AgGeO(AsO₄) [C2/c], 600 K by r²SCAN → median free path ℓ of the phonons that carry heat 3.2 nm, median phonon group velocity (heat-carrying modes) 2.2 km/s, κ-weighted median phonon relaxation time 1.7 ps
Mg₂NiF₆ [P4₂/mnm], 600 K by r²SCAN+U → median free path ℓ of the phonons that carry heat 9.5 nm, median phonon group velocity (heat-carrying modes) 3.4 km/s, κ-weighted median phonon relaxation time 2.5 ps